First-principles data

With r2SCAN on PBEsol geometries, we obtain for niobium atoms randomly occupying nickel lattice sites in NiSi (Pnma) (12.0 defects per 100 lattice sites, i.e. 24% of the Ni sublattice) (remark: the lattice partly rebuilt itself on relaxing; a cell changed shape, which a film might not allow; not fully relaxed) an approximate relative contribution of nickel to the PDOS at EF of 56 %, an approximate relative contribution of silicon to the PDOS at EF of 14 % and an approximate relative contribution of niobium to the PDOS at EF of 30 %. Calculations on a C atom (in a molecule with no bond to the surface; bonded to 2 H and 2 C) of intact adsorbed Si(nPr)Cl3 on bare Cu(111) (coverage 1.14 per nm²) with r2SCAN on r2SCAN+rVV10 geometries (remark: at best metastable, as a reacted form is lower) yield a Bader effective charge of carbon in the ground state of 0.07 e, a Bader charge of C with the core hole (hole charge included) of -1.05 e and an increase in the adsorbate's Bader electron population with the core hole (an overestimate of the charge transfer) of 0.30. With PBEsol on rescaled r2SCAN geometries, we obtain for a self-supporting film (orientation (100), thickness 0.84 nm) of PdSi (Pnma) (12-atomic-layer slab, both surfaces Si-terminated, unrelaxed spacing of 0.97 Å to the subsurface Pd layer, T = 300 K, transport along [010]) (remark: not checked against measurements) a G_ball/W (ΔEF = -0.2 eV) of 5.99 G₀/nm, a G_ball/W (ΔEF = -0.1 eV) of 5.47 G₀/nm, a G_ball/W (ΔEF = +0.1 eV) of 5.54 G₀/nm and a G_ball/W (ΔEF = +0.2 eV) of 5.20 G₀/nm. With DFT-r2SCAN, we obtain for Cl on C's site in C (Fd-3m) (net spin 1 μB at charge +2 and 2 μB at charge +1) (remark: the spin is unsure; the carrier changes its orbital on the way; other motions may carry the capture; the carrier moves to other atoms on the way, and a lower barrier may exist; such barriers missed their lab check, and real ones can be far lower) a Marcus activation energy for hole capture by the defect in charge state +1 of 0.02 eV. With r2SCAN+rVV10, we obtain for the reaction W(CO)6 → W(CO)5* + CO* (dissociative adsorption) on adsorbate-free Co(0001) (0.84 nm² supercell) a d(W–C) at the TS (bond cleaved) of 2.07 angstrom and a lower bound on the TS imaginary frequency of 50 cm-1. Calculations on an O atom (bonded to 1 In and 2 Ga; 3.35 Å from the defect) at an O vacancy holding one H (charge -1; as H on metal; the missing O was bonded to 3 Ga; nearest metals Ga at 1.7 Å, Ga at 1.8 Å, Ga at 2.2 Å, In at 3.2 Å and Ga at 3.4 Å) in a-In-Ga-O (cation ratio In:Ga = 1:5) with DFT-r2SCAN (remark: such values missed their lab check; a learned potential made the glass; metals trap two of the electrons, and in HSE06 such forms are almost never as stable as charge +1) yield a C_Q (e²qQ/h) of ¹⁷O of 6.03 MHz and an asymmetry parameter η of the electric field gradient tensor of 0.10. Calculations on the gas-phase abstraction Ir(Me-amd)(CO)2 + O → Ir(CH3NC(CH2)NCH3)(CO)2 + OH (Me-amd: N,N'-dimethylacetamidinate) with PW6B95-D3(BJ)//ωB97X-D3(BJ) (remark: the same calculation in ωB97M-V missed its lab check on transition metals' reaction enthalpies) yield a ΔHr(T = 298 K) of -32.2 kJ/mol. Calculations on a complex of Ti substituting for Hf and Mg substituting for Hf in monoclinic HfO₂ (most stable geometry for each charge state) with DFT-r2SCAN (remark: the pair may not be bound; not checked against measurements) yield a trace of the relaxation volume tensor for q = -3, EF at the VBM of 3.3 Å³ and a relaxation volume for q = -3, EF at the CBM of 0.7 Å³. With B3LYP-D4/C-PCM, we obtain for acid hydrolysis of the Ta–N bond by aqueous H₃O⁺ in the TaO(OH)₂-NHTaO(OH)₂ cluster model of an oxidized tantalum nitride surface (hydrolysis reaction, 3 additional explicit waters, etchant concentration 1 mol/L) (remark: this method missed its lab check; the metal has fewer neighbors than in many solids, so may react far more easily than its film; the metal may hold too few waters; ωB97M-V's barriers on metals are below measured ones; forms with a further bridge, which can be much lower, were left out) a Gibbs energy change at 25 °C on going from the structure at the foot of the ωB97M-V barrier to the one at its top of 45.8 kJ/mol. Calculations on a complex of vanadium substituting for Si and P substituting for C in 4H-SiC (4H polytype, charge 0, spin 1, on the quasi-cubic site of C and the quasi-cubic site of Si, about C3v symmetry, nucleus: Si with 3 C at 1.86 to 1.88 Å and 1 P at 2.15 Å, 3.72 Å from the atom with the most spin, mean of 3 alike) with r2SCAN on HSE06 geometries (remark: the isotropic part lacks core polarization) yield a ²⁹Si Fermi contact term of -12.8 MHz and an anisotropic HF interaction constant b for ²⁹Si (defined by A∥ = a + 2b) of -1.09 MHz. With DD-PBE0 on HSE06 geometries, we obtain for a complex of Li substituting for Ga and Hf substituting for Ga in β-Ga₂O₃ (C2/m) (charge +1, spin 1, on the Ga site with 4 O at a mean 1.84 Å and the Ga site with 6 O at a mean 2.00 Å, about C1 symmetry, nucleus: Ga with 6 O at 1.93 to 2.06 Å, 2.01 Å from the atom with the most spin) (remark: the isotropic part lacks core polarization) an A_iso(⁶⁹Ga) of -32.9 MHz and a Ga-69 dipolar hyperfine constant A_dip (A∥ = A_iso + 2A_dip) of -0.45 MHz. With harmonic transition-state theory on rev-vdW-DF2, we obtain for the reaction Al(hfac)Cl* → Al(hfac)* + Cl* on Al/Cu-terminated θ-CuAl2(101) (hfac: hexafluoroacetylacetonate) (remark: this method missed its lab check on barriers) a log₁₀ of the forward rate constant kf (s⁻¹) at 200 °C of 6.9, a log₁₀ of the forward rate constant kf (s⁻¹) at 300 °C of 8.0, a log₁₀ of the forward rate constant kf (s⁻¹) at 400 °C of 8.7 and a log10 of the reverse reaction rate per site in s⁻¹ at unit coverages and 300 °C of 10.9. Calculations on a Mo atom (in C12H30MoN4; bonded to 4 N, and to W of the surface) of reacted Mo(NtBu)2(NMe2)2 (split into C10H24MoN3 (on W) and C2H6N (on W)) on adsorbate-free W(110) (surface coverage 0.67 nm⁻²) with r2SCAN ΔSCF on r2SCAN+rVV10 geometries (remark: its lab check passed, but had no case like this; its calibration, in a metal, may not carry over; other products may be lower; less sure for a transition metal in a compound) yield a Mo 3d5/2 core-level binding energy relative to EF (calibrated against one experimental peak) of 228.44 eV. Calculations on an O atom (bonded to 2 In, 1 Ga and 1 Zn; 3.22 Å from the defect) at an O vacancy holding one H (charge +1; as H on metal; the missing O was bonded to 1 In and 2 Ga; nearest metals Ga at 1.6 Å, In at 2.5 Å, Ga at 2.8 Å, Ga at 2.8 Å and In at 3.2 Å) in amorphous phase of In-Ga-Zn-O with 2:3:1 cation stoichiometry with LAK on r2SCAN geometries (remark: such values missed their lab check; a learned potential made the glass; includes a lasting rearrangement of the glass) yield a C_Q (e²qQ/h) of ¹⁷O of 3.49 MHz. With r2SCAN+rVV10, we obtain for the etch step (*O)Si(OH)3 + H2O(g) → *OH + Si(OH)4(g) (H2O breaking the last Si-O back bond; once the site has reacted with 2 H2O) on SiO₂ (amorphous, free surface OH: 1.4 nm⁻²) (Si site with initial Si-O bond lengths of 1.61, 1.63, 1.63 and 1.63 Å, cleavage of the 1.63 Å bond, 1.45 nm² surface cell) (remark: one patch of a glass that a learned potential made; one site of one small amorphous model; the reference surface relaxed to a lower form; the surface is metastable, as it has a lower form) a ZPE(TS) − ZPE(adsorbed reactant) of -0.05 eV, a change in zero-point energy from the separated reactants to the transition state of 0.05 eV, a ZPE correction to the reactant adsorption energy of 0.1 eV and a change in zero-point energy from isolated reactants to isolated products of 0.00 eV. With DFT-r2SCAN, we obtain for CuI (F4̄3m) ([111] tensile deformation with full transverse and shear relaxation) an initial modulus of elasticity of 59 GPa. With harmonic transition-state theory on optB88-vdW//rev-vdW-DF2, we obtain for the reaction Ru(CH2CHCHCH2)(PhEt)* → Ru(PhEt)* + CH2CHCHCH2* on Ru(0001) precovered with 3.8 NH per nm² (1.59 nm² cell, PhEt: ethylbenzene) (remark: the same calculation in rev-vdW-DF2 missed its lab check on clean surfaces' barriers; the barrier may be far too high, as the path may not begin at the reactant's lowest pose; DFT didn't follow the whole path; may be too fast, as any rise to the separated fragments isn't counted) a log10(reaction probability per collision from the gas) at 300 °C, site blocking by the layer ignored of 0.0. With DFT-HSE06, we obtain for a Ga dangling bond (backed by three N) with added OH near the interface of SiO2 on GaN(1-100) (0.6 Å into the GaN from interface 1) (remark: one site in one model; the passivant also bonds to other atoms; its depth differs with its charge) a total spin magnetic moment (q = 0) of 0.00 μ_B. With harmonic transition-state theory on RPBE//rev-vdW-DF2, we obtain for MoF₆* → MoF₅* + F* on Mo(321) already carrying 7.2 × 10¹⁴ CO/cm² (supercell area of 1.11 nm²) (remark: the layer rearranges into a higher form than its reference, and a lower one may exist; an adsorbed state may be short-lived; may be too fast, as any rise to the separated fragments isn't counted) a log₁₀ of the forward rate constant kf (s⁻¹) at 200 °C of 4.1, a log₁₀ of the forward rate constant kf (s⁻¹) at 300 °C of 5.2 and a log₁₀ of the forward rate constant kf (s⁻¹) at 400 °C of 6.1. Calculations on Zn on La's site in hexagonal La2O3 (P-3m1) (charge +2, spin 3/2, about C3v symmetry, nucleus: O with 1 Zn at 2.00 Å and 3 La at 2.43 to 2.61 Å, 3.13 Å from the atom with the most spin, mean of 3 alike) with r2SCAN on HSE06 geometries (remark: a lower, rearranged state exists; the ground state is unsure; in a test radical the isotropic part was over 25% off the all-electron value) yield an isotropic hyperfine interaction with the oxygen-17 nucleus of -3.88 MHz and an anisotropic ¹⁷O hyperfine coupling constant b (A∥ = a + 2b) of -2.79 MHz. With HSE06 on r2SCAN geometries, we obtain for a Zn atom (bonded to 3 O; to 4 O without the defect; 1.80 Å from the defect) at an O vacancy (charge 0; the missing O was bonded to 4 Zn; nearest metals Zn at 1.7 Å, Zn at 1.8 Å, Zn at 1.9 Å, Zn at 2.1 Å and Zn at 3.2 Å) in a-In-Zn-O (cation ratio In:Zn = 1:5) (remark: such values missed their lab check; a learned potential made the glass; it may ionize in a larger cell) a ⁶⁷Zn quadrupole coupling C_Q (eQV_zz/h) of -8.8 MHz. Calculations on the reaction Ga(dmae)3* → Ga vacancy + Ga(dmae)3(g) (dmae = 2-dimethylaminoethoxide) at a top Ga atom (originally bonded to 5 F) on fivefold site of GaF₃(011̄2) (2.01 nm² supercell) with RPBE//r2SCAN+rVV10 (remark: not checked against measurements; a state may be metastable) yield an E_des of the etch product of 1.66 eV. With DFT-r2SCAN, we obtain for Ag3Sn (Pmmn) (D0a structure, axes b < c < a, in tension along [001], other stresses relaxed) an initial modulus of elasticity of 65 GPa. Calculations on a complex of Se on a lattice site and N on a lattice site in c-Si (most stable geometry for each charge state) with DD-r2SCAN yield a lowest principal value of the force dipole tensor at defect charge q = +1, Fermi level at the top of the valence band (positive when it dilates the crystal) of -18.1 eV, an intermediate principal double-force moment of the defect (elastic dipole, positive = expansive), charge +1, Fermi level at the top of the valence band of -18.1 eV and an elastic dipole tensor, max. principal value (q = +1, EF at VBM, > 0 for expansion) of 5.9 eV. With r2SCAN+rVV10, we obtain for a short-circuited TiN(111)/Hf₀.₅Zr₀.₅O₂(001)/TiN(111) capacitor with a polar Pca2_1 film and Ti-terminated electrodes (8 cation layers, ordered alloy, rock-salt TiN pseudomorphic to the film, abrupt, single domain, P = 0 for cubic fluorite, electrode metal of the first plane at the top interface substituted by Al, P pointing away from the top interface) (remark: not checked against measurements; the film became distorted at an interface; the reference film became distorted at an interface) a ΔΦBn at the top interface vs. the unmodified interface of -0.12 eV. With RPBE on r2SCAN geometries, we obtain for vacancy-mediated Au diffusion in IrSi (Pnma) (Ir sublattice, paired with V_Ir, lattice parameters b < a < c) (remark: not checked against measurements) a solute–vacancy binding energy (positive = attractive) of 0.04 eV. With HSE06 on r2SCAN geometries, we obtain for an O atom (bonded to 2 Ga and 1 Zn; 2.80 Å from the defect) at an O vacancy holding one H (charge +1; as H on metal; the missing O was bonded to 1 In, 1 Ga and 2 Zn; nearest metals Ga at 1.8 Å, Zn at 2.0 Å, In at 2.5 Å, Zn at 2.6 Å and Ga at 3.2 Å) in amorphous phase of In-Ga-Zn-O with 1:1:4 cation stoichiometry (remark: such values missed their lab check; a learned potential made the glass; the sign means little, as η is near 1) a C_Q (e²qQ/h) of ¹⁷O of 4.09 MHz. With transition-state theory on HSE06-D3(BJ)//r2SCAN+rVV10, we obtain for the reaction O-H* + TiI4 → O-TiI3* + HI (first ligand exchange) on hydroxylated α-Al₂O₃(0001) with 15.3 bridging OH per nm² (cell area 1.37 nm²) (remark: r2SCAN+rVV10 missed its lab check on barriers; a higher saddle may lie on the way) a base-10 logarithm of the forward reaction rate constant (s⁻¹) from the adsorbed complex at 100 °C of -9.4, a base-10 logarithm of the forward reaction rate constant (s⁻¹) from the adsorbed complex at 200 °C of -4.6, a base-10 logarithm of the forward reaction rate constant (s⁻¹) from the adsorbed complex at 300 °C of -1.5 and a base-10 logarithm of the forward reaction rate constant (s⁻¹) from the adsorbed complex at 400 °C of 0.7. With transition-state theory with Eckart tunneling on ωB97M-V//ωB97X-D3(BJ), we obtain for Rh(C₂H₄)(acac) + HF → RhH(C₂H₄)(acac)F (gas phase, oxidative addition) (acac: acetylacetonate) (remark: this method missed its lab check on rates; may be far slower at low pressure) a log10 of the per-collision reaction probability at 100 °C in the high-pressure limit of -6.1, a log10 of the per-collision reaction probability at 200 °C in the high-pressure limit of -5.7, a log10 of the per-collision reaction probability at 300 °C in the high-pressure limit of -5.4 and a log10 of the per-collision reaction probability at 400 °C in the high-pressure limit of -5.2. Calculations on a Si dangling bond, Si_3 backbonds, near the SiO₂/Si₀.₇₅Ge₀.₂₅(001) interface with Si₀.₇₅Ge₀.₂₅ pseudomorphic to Si (0.8 Å into the Si0.75Ge0.25 from interface 2, total charge +1, reaction: Si-H → H in one of that atom's back bonds) with HSE06 + transition-state theory with a kT/h prefactor (remark: one path at one site in one model; the products have a lower arrangement; this method missed its lab check) yield a log10 of the ZPE-corrected reverse rate constant in s⁻¹ at 125 °C of 10.0 and a log10 of the ZPE-corrected reverse rate constant in s⁻¹ at 400 °C of 11.4. Calculations on chlorine substituting for oxygen in amorphous InGaZnO₄ (mean of the values at the individual sites) with DFT-HSE06 (remark: a learned potential made the glass; not checked against measurements; some of the neutral vacancies are shallow in r2SCAN, and may ionise in a larger cell) yield a Fermi level, counted upwards from the conduction band minimum, at which the ion takes two electrons and parts into a neutral O vacancy and a distant ion (charge +1) of 0.42 eV. Calculations on B hopping between interstitial positions in V (Im3̄m) (highest-energy TS for 3D migration, B neighbors: 8 V) with DFT-r2SCAN (remark: run without spin, though r2SCAN would give the crystal moments) yield a minimum B-V distance of 2.03 angstrom, a d(B–nearest ideal V site) of 1.67 angstrom and a jump length of B of 1.49 angstrom.